HSE06+rVV10 on r2SCAN+rVV10 geometries run on one Sc atom on a free-standing octahedral (1T) ZrS2 monolayer missing one S atom from its upper face, where it lands from above, in a periodic sheet of 47 atoms finished: top filled electronic level, measured from the vacuum level on the side where the atom sits = -4.70 eV, lowest unoccupied level relative to vacuum on the atom side = -4.37 eV
HSE06 run on regular Si-Si bond with added H near the interface of SiO2 on Si(001), 0.2 Å into the amorphous SiO2 from interface 2 (remark: one site in one model; the passivant doesn't stay bonded at the defect) finished: total spin moment in charge state -1 = 0.00 μB, shortest interatomic distance from the H atom to a bonded neighbour, Si, charge state -1 = 1.5 Å, IAO charge on the hydrogen atom (q = -1) = -0.17 e
rev-vdW-DF2 run on the reaction cyclo[CCHCHCHCHCH]* + O* → cyclo[CCHCHCCHCH]* + OH* on W(110) finished: length of the breaking C-H bond in the transition state = 1.63 Å, H-O bond length in the transition state (forming bond) = 1.16 Å, absolute value of the transition-state imaginary frequency, frozen slab = 1062 1/cm, Q_ads^TS (Bader, net) = -2.31 e, ZPVE correction to the forward barrier height = -0.16 eV
RPBE//r2SCAN+rVV10 run on surface-fluorinated α-Al2O3(0001), 15.3 F nm⁻², reaction Al* + 3 F* + 3 Ga(NMe2)3(g) → Al vacancy + Al(NMe2)3(g) + 3 GaF(NMe2)2(g) at a top Al atom (originally bonded to 3 O and 3 F), 1.37 nm² cell (remark: r2SCAN+rVV10 missed its lab check on which materials etch; the last uptake includes an O atom's return to its site) finished: overall reaction energy per atom removed = 3.10 eV
rev-vdW-DF2//r2SCAN+rVV10 run on methylated amorphous SiO2 with 2.8 × 10¹⁴ Si-CH3/cm² and 1.4 × 10¹⁴ OH/cm² (SiOCH model), reaction O-H* + TiBr4 → O-TiBr3* + HBr, 1.45 nm² cell (remark: r2SCAN+rVV10 missed its lab check on barriers; one patch of a glass that a learned potential made; the slab may have a lower form) finished: energy barrier with respect to the adsorbed state = 0.45 eV, apparent activation energy relative to the separated reactants = 0.04 eV
PBEsol + Boltzmann transport with a constant mean free path run on Rh3Tl2S2 (R-3m), r2SCAN structure (remark: the same calculation in r2SCAN missed its lab check) finished: ordinary Hall effect (OHE) coefficient in a weak a-axis magnetic field at 295 K (negative for electrons) = 4.71 ×10⁻¹⁰ m³/C, ordinary Hall resistivity per unit field ρ_H/B at 295 K for weak B along c (negative for electron-like conduction) = 6.95 ×10⁻¹⁰ m³/C, low-field ordinary Hall constant at 295 K, averaged over field directions (positive if hole-like) = 5.46 ×10⁻¹⁰ m³/C
r2SCAN run on heavily Sn-doped 4H-SiC (P6_3mc) with 2.78% substitution on the Si sublattice (1.3×10²¹ cm⁻³), periodic array of neutral dopants, site beside 4 C (hexagonal), at the undoped r2SCAN lattice, site symmetry 3m (remark: not checked against measurements; another form is close in energy, and other methods may prefer it) finished: relative change in lattice parameter c on relaxing the cell = 0.442 %, lattice strain perpendicular to the c axis upon cell relaxation = 0.447 %, lattice strain Δa/a_0 normalised by the number of dopant atoms per unit volume = 3.31 Å3, theoretical shift in band-gap energy when only the dopants' lattice strain is included = 0.001 eV
PBEsol on r2SCAN geometries run on elemental ruthenium (P6_3/mmc), S on Ru's site at the top of the slip by 1/3[1-100] on (0001) (remark: not checked against measurements; the reference site may not be converged; a lower structure may be missing) finished: segregation energy at the site closest to the fault plane (negative = bound) = -0.871 eV
PBE0-D3(BJ)//ωB97X-D3(BJ) run on the gas-phase ion-pair formation e⁻ + Y(EtCp) → Y⁺ + EtCp⁻ + e⁻ (remark: not checked against measurements; a ground state's spin is unsure) finished: 0 K thermochemical limit for the reaction = 8.54 eV
r2SCAN+rVV10 run on a free-standing (110) film of 8 cation layers cut from monoclinic (P21/c) ZrO2, with 3 HF taken up on each face per 39 Å² cell (remark: not checked against measurements; sensitive to the arrangement of H) finished: magnitude of the vacuum-level step across the film = 0.00 eV, IP − IP_bare (each from the bulk valence band edge and averaged over both faces) = 1.93 eV
harmonic transition-state theory on rev-vdW-DF2 run on surface reaction CHCO_ads → CH_ads + CO_ads over Ir(111) (remark: this method missed its lab check on barriers) finished: log10 k_fwd (s⁻¹) at 200 °C = 9.4, log10 k_fwd (s⁻¹) at 300 °C = 10.1, log10 k_fwd (s⁻¹) at 400 °C = 10.6, log10 of the reverse reaction rate per site in s⁻¹ at unit coverages and 300 °C = -2.0
r2SCAN+rVV10 run on supported Ru_3 cluster on bare GaN(10-10), unreacted with the surface (remark: this method missed its lab check; the flat form isn't level) finished: energy of the heaped or upright form less the flat-lying form = 0.60 eV